A Ga atom (bonded to 5 O; 3.24 Å from the defect) at interstitial H (charge -1; as a hydroxyl; nearest metals Ga at 2.4 Å, Ga at 2.4 Å, Zn at 2.5 Å, In at 3.1 Å and In at 3.2 Å) in amorphous InGaZnO4 (cooled at 3 K/ps) was studied in r2SCAN (remark: such values missed their lab check; a learned potential made the glass; metals trap two of the electrons, and in HSE06 such forms are almost never as stable as charge +1; includes a lasting rearrangement of the glass), where its quadrupole coupling C_Q of ⁷¹Ga equals 20.1 MHz and its field-gradient asymmetry η equals 0.82.